Relaxed structures from a DFT study of Si on Al's site at the Al core of the 30° Shockley partial in AlAs (F-43m)

They can include metastable forms and reference structures, such as a clean host or a free molecule. Learned potentials proposed many of the starting structures, and made any amorphous part.

The defect in the dipole's cell (Al287As288Si, charge +1), relaxed in r2SCAN:
576
Lattice="21.4726 -19.6914 0.9582 20.3661 19.6914 -0.876 0 0 16.0645" pbc="T T T"
As 12.513 9.42 -0.377
Al 14.849 10.231 -0.255
Al 28.771 10.226 -0.311
As 17.217 6.143 -0.206
As 24.184 6.132 -0.177
Al 19.54 6.954 -0.175
Al 26.488 6.954 -0.244
As 19.513 9.411 -0.187
As 26.464 9.406 -0.235
Al 21.832 10.226 -0.184
As 14.877 12.696 -0.228
Al 17.21 13.51 -0.154
Al 24.147 13.5 -0.177
As 21.954 2.856 -0.091
Al 24.265 3.676 -0.119
As 21.835 12.684 -0.146
As 17.276 15.971 -0.064
As 24.171 15.958 -0.099
Al 15.239 0.417 0.038
Al 22.071 0.4 0.028
Al 19.61 16.806 -0.041
As 12.995 -0.46 0.126
Al 26.906 -2.868 0.22
Al 13.017 -2.923 0.281
As 29.341 -6.952 0.382
As 31.691 -3.6 0.367
Al 10.745 -6.309 0.465
Al 31.671 -6.087 0.472
As 10.78 -3.898 0.472
As 8.405 -7.023 0.597
Al 6.103 -2.901 0.712
Al 34.04 -2.818 0.827
As 6.15 -0.428 0.851
Al 3.911 0.444 0.958
As 41.28 -0.422 1.065
Al 38.981 0.411 1.129
As 34.207 -0.361 1.228
As 4.235 2.887 1.207
Al 6.596 3.687 1.273
As 6.654 6.148 1.373
Al 34.554 3.766 1.498
As 34.589 6.205 1.505
Al 9 6.936 1.554
Al 29.939 6.995 1.635
Al 11.347 10.266 1.608
As 11.441 2.82 1.664
As 32.202 3.031 1.698
As 13.706 6.14 1.708
As 29.945 9.438 1.687
As 9.598 -0.615 1.757
Al 13.764 3.682 1.783
Al 27.727 3.704 1.797
As 20.706 6.134 1.841
As 27.652 6.154 1.765
Al 16.038 6.957 1.789
Al 23.019 6.952 1.829
As 16.021 9.417 1.765
As 22.99 9.407 1.821
Al 18.349 10.23 1.819
Al 25.302 10.222 1.78
As 25.299 12.676 1.814
As 30.078 -0.441 1.905
As 18.46 2.862 1.891
As 25.438 2.859 1.901
Al 20.777 3.678 1.902
As 18.365 12.691 1.856
Al 20.687 13.51 1.873
Al 23.06 16.805 1.936
As 23.262 -0.419 2.038
Al 25.567 0.401 2.001
As 20.741 15.971 1.96
As 16.306 -0.415 2.101
Al 11.787 0.406 2.054
Al 18.609 0.41 2.053
As 18.76 -16.816 2.206
Al 21.078 -15.985 2.169
As 21.144 -13.525 2.247
As 21.083 -3.689 2.18
Al 16.439 -2.871 2.21
Al 23.4 -2.874 2.182
Al 16.539 -12.684 2.306
Al 23.469 -12.706 2.255
As 16.531 -10.232 2.332
As 23.492 -10.245 2.283
Al 18.848 -9.418 2.286
Al 25.82 -9.431 2.326
As 18.824 -6.962 2.268
As 25.812 -6.969 2.296
Al 21.142 -6.146 2.25
As 14.14 -3.707 2.309
As 28.097 -3.69 2.271
Al 30.421 -2.848 2.306
Al 32.203 0.64 2.311
Al 14.182 -6.166 2.351
Al 28.14 -6.151 2.367
Al 9.565 -3.015 2.397
As 30.496 -10.277 2.468
Al 11.896 -9.451 2.462
As 11.881 -7.006 2.498
As 32.84 -6.945 2.512
Al 7.24 -6.207 2.613
Al 35.183 -6.156 2.726
As 7.256 -3.757 2.669
Al 7.501 0.415 2.737
As 35.239 -3.69 2.814
Al 37.597 -2.887 2.91
As 2.842 -0.422 2.975
Al 0.551 0.42 3.034
As 37.821 -0.431 3.116
Al 35.525 0.37 3.215
As 7.818 2.825 3.266
As 35.678 2.855 3.443
Al 33.458 6.984 3.539
Al 10.188 3.593 3.606
As 10.181 6.077 3.591
As 12.513 9.418 3.64
Si 31.134 3.838 3.673
As 31.099 6.204 3.661
Al 12.511 6.942 3.693
Al 28.774 10.245 3.699
As 14.944 2.858 3.831
As 28.944 2.891 3.809
As 17.211 6.135 3.811
As 24.187 6.138 3.836
Al 19.536 6.951 3.843
Al 26.489 6.968 3.779
As 19.514 9.41 3.829
As 26.467 9.42 3.779
Al 14.847 10.236 3.762
Al 21.834 10.229 3.834
As 14.868 12.704 3.789
Al 24.162 13.511 3.839
As 21.952 2.858 3.918
Al 17.277 3.677 3.881
Al 24.256 3.683 3.892
As 21.846 12.69 3.869
Al 17.202 13.511 3.866
As 24.218 15.975 3.915
As 26.713 -0.395 4.045
Al 22.096 0.403 4.034
Al 29.034 0.364 3.965
As 17.259 15.972 3.962
Al 19.59 16.804 3.979
As 19.797 -0.419 4.053
Al 15.084 0.41 4.076
As 22.22 -16.81 4.173
Al 17.616 -15.988 4.229
Al 24.552 -15.982 4.181
As 17.608 -3.698 4.213
As 24.585 -3.685 4.213
Al 19.915 -2.874 4.18
Al 26.909 -2.858 4.247
As 12.747 -0.428 4.191
As 17.672 -13.525 4.3
As 24.627 -13.522 4.267
Al 19.99 -12.701 4.263
Al 26.961 -12.708 4.33
As 20.004 -10.24 4.291
As 26.996 -10.242 4.346
Al 22.326 -9.422 4.287
As 15.351 -6.981 4.343
As 22.311 -6.961 4.267
Al 17.662 -6.154 4.278
Al 24.637 -6.147 4.291
Al 12.958 -2.882 4.301
As 13.057 -10.268 4.442
Al 15.373 -9.435 4.352
As 29.346 -6.947 4.398
As 31.707 -3.589 4.382
Al 29.332 -9.425 4.452
Al 10.69 -6.148 4.489
Al 31.676 -6.083 4.487
As 10.646 -3.659 4.502
As 8.396 -6.996 4.609
Al 6.175 -2.899 4.723
Al 34.083 -2.85 4.829
As 6.437 -0.434 4.817
Al 4.095 0.413 4.945
Al 32.274 0.645 4.888
As 41.213 -0.423 5.096
Al 38.919 0.413 5.168
As 4.265 2.87 5.215
As 34.42 -0.431 5.261
Al 6.614 3.677 5.272
As 6.663 6.141 5.377
Al 34.585 3.772 5.453
As 34.599 6.21 5.537
As 32.253 3.026 5.587
Al 9.004 6.936 5.563
Al 11.346 10.267 5.623
As 11.396 2.79 5.705
As 13.694 6.122 5.728
Al 29.933 7.005 5.71
As 29.942 9.445 5.685
Al 13.74 3.656 5.809
Al 27.724 3.707 5.833
As 27.647 6.155 5.782
Al 16.029 6.947 5.804
Al 23.021 6.95 5.846
As 16.017 9.41 5.779
As 22.989 9.405 5.838
Al 18.347 10.226 5.834
Al 25.301 10.218 5.8
As 25.293 12.671 5.836
As 18.466 2.862 5.904
As 25.43 2.861 5.894
Al 20.782 3.678 5.916
As 20.708 6.134 5.856
As 18.366 12.687 5.868
Al 20.689 13.51 5.885
Al 23.065 16.81 5.938
As 30.285 -0.365 5.978
Al 18.624 0.409 6.036
Al 25.535 0.403 6.036
As 20.746 15.971 5.965
As 16.327 -0.421 6.053
As 23.238 -0.421 6.064
As 18.742 -16.815 6.228
Al 21.064 -15.983 6.189
As 21.08 -3.69 6.202
Al 16.44 -2.876 6.209
Al 23.396 -2.875 6.202
As 21.139 -13.523 6.264
Al 16.546 -12.679 6.324
Al 23.463 -12.698 6.273
As 23.493 -10.237 6.298
Al 18.85 -9.416 6.305
Al 25.823 -9.422 6.343
As 18.823 -6.96 6.29
As 25.822 -6.958 6.312
Al 21.141 -6.147 6.27
As 14.142 -3.715 6.285
As 28.127 -3.664 6.285
Al 30.457 -2.807 6.325
Al 11.657 0.391 6.272
As 16.533 -10.228 6.355
As 11.883 -7.011 6.442
Al 14.187 -6.171 6.351
Al 28.153 -6.133 6.382
As 30.497 -10.278 6.481
Al 11.896 -9.455 6.451
As 32.838 -6.944 6.53
Al 7.235 -6.219 6.641
Al 9.537 -3.012 6.634
As 7.233 -3.773 6.724
Al 35.179 -6.156 6.753
As 35.227 -3.691 6.856
Al 37.58 -2.879 6.939
As 2.87 -0.415 6.92
Al 0.572 0.42 7.003
Al 7.367 0.44 6.961
As 37.765 -0.418 7.175
As 9.54 -0.606 7.257
Al 35.467 0.431 7.311
As 7.779 2.86 7.304
As 35.635 2.894 7.464
Al 10.165 3.611 7.636
As 10.173 6.089 7.609
Al 33.434 7.016 7.563
Al 31.098 3.782 7.664
As 31.117 6.221 7.675
Al 12.507 6.945 7.71
As 12.513 9.42 7.655
Al 28.77 10.227 7.716
As 14.967 2.86 7.843
As 28.851 2.881 7.833
As 17.216 6.143 7.826
Al 26.488 6.953 7.809
As 19.513 9.411 7.845
As 26.464 9.405 7.796
Al 14.849 10.231 7.777
As 14.876 12.696 7.803
Al 29.024 0.428 7.926
As 21.954 2.856 7.933
Al 17.287 3.689 7.892
Al 24.264 3.677 7.908
As 24.183 6.132 7.854
Al 19.54 6.954 7.858
Al 21.832 10.226 7.851
As 21.834 12.684 7.887
Al 17.21 13.51 7.879
Al 24.147 13.5 7.856
As 24.171 15.958 7.933
As 26.727 -0.414 8.034
As 17.275 15.971 7.969
Al 19.608 16.806 7.992
As 19.761 -0.414 8.077
Al 15.239 0.418 8.069
Al 22.07 0.4 8.058
As 22.225 -16.811 8.18
Al 17.593 -15.986 8.249
Al 24.559 -15.984 8.185
As 17.592 -3.688 8.231
As 24.585 -3.691 8.227
Al 19.903 -2.87 8.196
As 12.995 -0.46 8.158
As 17.669 -13.524 8.32
As 24.629 -13.525 8.273
Al 19.987 -12.702 8.281
Al 26.965 -12.718 8.339
As 20.005 -10.242 8.307
Al 22.326 -9.424 8.304
As 22.312 -6.965 8.282
Al 24.636 -6.151 8.306
Al 17.654 -6.145 8.296
Al 13.017 -2.923 8.312
Al 26.908 -2.867 8.258
As 26.996 -10.25 8.36
Al 15.369 -9.418 8.372
As 15.34 -6.963 8.362
As 29.342 -6.952 8.415
As 31.695 -3.601 8.406
As 13.052 -10.226 8.461
Al 29.33 -9.43 8.466
Al 10.745 -6.309 8.497
Al 31.671 -6.088 8.507
As 10.78 -3.898 8.502
As 8.405 -7.022 8.621
Al 6.103 -2.901 8.744
Al 34.048 -2.824 8.861
As 6.15 -0.429 8.884
Al 3.91 0.444 8.991
As 41.276 -0.421 9.098
Al 38.977 0.41 9.163
As 4.233 2.887 9.241
As 34.21 -0.378 9.262
Al 6.595 3.687 9.306
As 6.653 6.147 9.406
Al 34.541 3.755 9.511
As 34.587 6.202 9.547
As 32.235 3.017 9.647
Al 8.999 6.935 9.586
Al 11.346 10.264 9.641
As 11.441 2.82 9.697
As 13.707 6.14 9.74
Al 29.949 7.012 9.7
As 29.941 9.454 9.709
As 9.598 -0.615 9.789
Al 13.765 3.681 9.816
As 27.661 6.144 9.802
Al 16.038 6.957 9.821
As 16.021 9.417 9.798
Al 25.305 10.221 9.815
As 25.3 12.675 9.846
As 18.461 2.863 9.921
As 25.42 2.857 9.923
Al 20.78 3.678 9.931
Al 27.717 3.685 9.865
As 20.706 6.134 9.873
Al 23.021 6.949 9.864
As 22.993 9.406 9.853
Al 18.349 10.23 9.852
As 18.364 12.691 9.889
Al 20.687 13.51 9.906
As 30.083 -0.434 9.956
Al 25.558 0.399 10.037
As 20.74 15.971 9.993
Al 23.059 16.805 9.969
As 16.307 -0.413 10.133
As 23.254 -0.423 10.069
Al 11.788 0.405 10.086
Al 18.61 0.41 10.084
As 18.744 -16.816 10.236
Al 21.065 -15.986 10.2
As 21.08 -3.691 10.212
Al 16.44 -2.869 10.242
Al 23.397 -2.877 10.215
As 21.141 -13.527 10.279
Al 16.531 -12.684 10.342
Al 23.465 -12.708 10.287
As 23.49 -10.247 10.314
Al 18.848 -9.418 10.318
As 18.824 -6.962 10.3
As 25.811 -6.972 10.328
Al 21.141 -6.148 10.282
As 14.141 -3.704 10.34
As 28.098 -3.693 10.304
Al 30.42 -2.84 10.341
Al 32.212 0.668 10.334
As 16.533 -10.231 10.365
Al 25.818 -9.433 10.357
Al 14.183 -6.162 10.383
Al 28.139 -6.152 10.399
Al 9.566 -3.016 10.429
As 30.495 -10.278 10.5
Al 11.896 -9.446 10.5
As 11.882 -7 10.53
As 32.84 -6.947 10.546
Al 7.242 -6.21 10.643
As 7.257 -3.759 10.7
Al 35.184 -6.16 10.76
As 35.241 -3.698 10.849
Al 7.501 0.415 10.77
Al 37.594 -2.887 10.944
As 2.84 -0.422 11.008
As 37.816 -0.431 11.149
Al 0.548 0.42 11.067
Al 35.517 0.371 11.25
As 7.818 2.824 11.298
As 35.656 2.856 11.479
Al 10.188 3.592 11.638
As 10.181 6.076 11.623
Al 33.433 7.002 11.573
Al 31.14 3.815 11.709
As 31.107 6.249 11.694
Al 12.511 6.941 11.726
As 12.513 9.417 11.672
Al 28.778 10.248 11.732
As 17.212 6.135 11.843
Al 26.497 6.962 11.813
As 26.471 9.417 11.811
Al 14.847 10.235 11.795
As 14.868 12.702 11.824
As 14.946 2.858 11.863
As 28.887 2.854 11.853
Al 17.28 3.677 11.913
Al 24.253 3.678 11.924
As 24.19 6.136 11.869
Al 19.537 6.95 11.876
As 19.515 9.409 11.861
Al 21.836 10.228 11.866
As 21.847 12.689 11.901
Al 17.202 13.511 11.899
Al 24.164 13.51 11.871
As 24.219 15.974 11.946
Al 28.986 0.374 11.995
As 21.948 2.857 11.95
As 17.258 15.972 11.995
Al 19.589 16.804 12.012
As 19.795 -0.419 12.085
As 26.685 -0.427 12.076
Al 15.086 0.411 12.108
Al 22.093 0.402 12.066
As 22.212 -16.81 12.204
Al 24.547 -15.983 12.213
As 17.608 -3.694 12.246
As 24.573 -3.699 12.245
Al 19.915 -2.874 12.212
As 12.748 -0.427 12.223
Al 17.595 -15.993 12.264
As 17.668 -13.528 12.333
As 24.625 -13.524 12.299
Al 19.984 -12.705 12.295
As 20.001 -10.244 12.323
Al 22.323 -9.427 12.319
As 22.306 -6.968 12.299
Al 24.631 -6.157 12.323
Al 17.665 -6.15 12.31
Al 12.959 -2.88 12.334
Al 26.894 -2.875 12.278
Al 26.959 -12.709 12.362
As 26.995 -10.244 12.379
Al 15.378 -9.424 12.385
As 15.356 -6.972 12.375
As 29.345 -6.949 12.43
As 31.706 -3.592 12.414
As 13.071 -10.25 12.474
Al 29.33 -9.427 12.484
Al 10.69 -6.145 12.522
Al 31.674 -6.083 12.519
As 10.647 -3.656 12.534
As 8.396 -6.993 12.641
Al 6.176 -2.902 12.755
As 6.437 -0.435 12.85
Al 34.083 -2.854 12.862
Al 32.279 0.668 12.926
Al 4.095 0.412 12.976
As 41.21 -0.422 13.129
Al 38.915 0.414 13.199
As 4.264 2.87 13.245
As 34.416 -0.443 13.292
Al 6.613 3.676 13.303
As 6.662 6.14 13.409
Al 34.564 3.76 13.512
As 34.595 6.206 13.561
Al 9.004 6.935 13.595
As 11.397 2.79 13.738
As 32.277 2.997 13.708
Al 29.944 7.019 13.709
As 29.938 9.459 13.728
Al 11.346 10.267 13.655
Al 13.741 3.656 13.841
Al 27.707 3.688 13.837
As 13.694 6.122 13.76
As 27.657 6.147 13.812
Al 16.03 6.946 13.837
As 16.018 9.409 13.812
Al 25.304 10.217 13.83
As 18.467 2.862 13.938
As 25.412 2.857 13.936
As 20.709 6.133 13.889
Al 23.023 6.948 13.876
As 22.992 9.404 13.87
Al 18.347 10.225 13.866
As 18.367 12.686 13.9
As 25.295 12.67 13.868
Al 20.69 13.509 13.916
As 30.275 -0.368 13.989
Al 20.784 3.677 13.951
As 20.747 15.97 13.997
Al 23.066 16.809 13.969
As 16.328 -0.42 14.086
As 23.23 -0.426 14.097
Al 18.625 0.409 14.069
Al 25.525 0.398 14.063
Al 21.057 -15.984 14.222
As 21.076 -3.693 14.235
Al 16.441 -2.875 14.241
Al 23.392 -2.88 14.234
As 18.733 -16.815 14.262
As 21.137 -13.524 14.296
Al 23.461 -12.7 14.305
As 23.491 -10.24 14.331
Al 18.849 -9.417 14.337
As 18.822 -6.961 14.323
As 25.819 -6.962 14.344
Al 21.139 -6.149 14.302
As 14.142 -3.712 14.318
As 28.122 -3.671 14.314
Al 30.449 -2.802 14.348
Al 11.657 0.391 14.305
Al 16.537 -12.681 14.355
As 16.535 -10.229 14.386
Al 25.821 -9.426 14.376
Al 14.187 -6.168 14.382
Al 28.15 -6.137 14.413
As 30.497 -10.278 14.514
Al 11.895 -9.451 14.478
As 11.884 -7.006 14.476
As 32.837 -6.945 14.561
Al 7.237 -6.221 14.676
Al 9.538 -3.012 14.668
Al 35.179 -6.156 14.787
As 7.234 -3.775 14.757
As 35.225 -3.691 14.892
Al 37.578 -2.878 14.971
As 2.871 -0.415 14.952
Al 0.573 0.42 15.034
Al 7.368 0.44 14.992
As 37.763 -0.417 15.209
As 9.541 -0.606 15.29
Al 35.465 0.436 15.331
As 7.779 2.859 15.335
As 35.643 2.896 15.517
As 10.173 6.089 15.641
Al 33.432 7.015 15.578
Al 10.165 3.611 15.668
Al 31.097 3.78 15.706
As 31.116 6.219 15.694
Al 12.507 6.945 15.742
Al 29.02 0.425 15.934
As 14.967 2.86 15.876
As 28.85 2.878 15.851
Al 17.287 3.688 15.925
As 19.762 -0.415 16.111
As 26.724 -0.416 16.061
As 22.227 -16.811 16.21
Al 24.56 -15.984 16.216
Al 19.903 -2.87 16.229
Al 17.599 -15.984 16.294
As 24.629 -13.525 16.305
Al 19.988 -12.702 16.314
As 20.005 -10.242 16.34
Al 22.326 -9.424 16.337
As 22.312 -6.965 16.315
Al 24.636 -6.151 16.337
Al 17.654 -6.146 16.328
As 17.592 -3.688 16.264
As 24.583 -3.692 16.258
As 17.671 -13.523 16.351
Al 26.966 -12.718 16.372
As 26.996 -10.25 16.393
Al 15.369 -9.419 16.4
As 15.34 -6.964 16.394
As 13.052 -10.227 16.489
Al 29.33 -9.43 16.498
